| Crystal | Symmetry | Case | Functional | Activation energy of Li's diffusion with 2% of its sites empty, in dynamics under a potential corrected by DFT [eV] |
|---|---|---|---|---|
| Li2TeO4 | P2/c, #13 | element: Li, temperature: 600, vacancies: 2 | PET-MAD corrected by r2SCAN, by classical dynamics | 0.43 |